DFT results

compound  system  theory  remark  energy of molecular adsorption, with negative values meaning bound [eV]
non-crystalline Al2O3 with 7.2 surface OH groups per square nanometer  Mo(CO)6 adsorbed on a full inhibitor layer of acetic acid (bound by AcOH + OH* → C2H3O2* + H2O; 5.4 per nm²), A = 1.11 nm² per cell  rev-vdW-DF2//r2SCAN+rVV10  not checked against measurements; one patch of a glass that a learned potential made; the reference layer relaxed to a lower form; the slab has a lower form  -0.40
bare Ru(0001) surface  (cyclopentadienyl)tris(dimethylamido)hafnium adsorbed on a full inhibitor layer of trimethoxy(propyl)silane (bound by Si(nPr)(OMe)3 → SiC6H15O3* + ½ H2; 1.9 per nm²), A = 1.57 nm² per cell  rev-vdW-DF2//r2SCAN+rVV10  not checked against measurements  -0.66
methylated amorphous SiO2 with 2.8 Si-CH3/nm² and 1.4 OH/nm² (model of SiOCH)  tricarbonyl(trimethylenemethane)ruthenium adsorbed on a full inhibitor layer of HCOOH (bound by HCOOH + OH* → CHO2* + H2O; 1.4 per nm²), less one molecule per cell,, A = 1.45 nm² per cell  rev-vdW-DF2//r2SCAN+rVV10  not checked against measurements; one patch of a glass that a learned potential made; the slab may have a lower form  -0.45
amorphous Si3N4 with 4.3 NH2 and 4.3 NH per nm²  H2 adsorbed on a full inhibitor layer of acetylacetone (enol) (bound by Hacac + NH2* → C5H7O2* + NH3; 3.4 per nm²), 1.16 nm² cell  optB88-vdW//r2SCAN+rVV10  r2SCAN+rVV10 missed its lab check on layers' densities and losses; one patch of a glass that a learned potential made; the slab has a lower form  -0.11
bare W(110) surface  diethyl sulfide adsorbed, A = 1.13 nm² per cell  r2SCAN+rVV10  -  -2.49
bare Cu(111) surface  1,2-ethanedithiol adsorbed, A = 0.88 nm² per cell  r2SCAN+rVV10  -  -1.23